Calculated properties

r²SCAN with semicore states predicts that an In atom (bonded to 5 O at 2.07 to 2.37 Å) in InGaZnO4 in a low-density amorphous state at 4.75 g/cm³ (quenched, defect-free, sample ID 5) (remark: such values missed their lab check, which had only other elements; a learned potential made the glass) has a ¹¹⁵In quadrupole coupling C_Q (eQV_zz/h) of 281 MHz.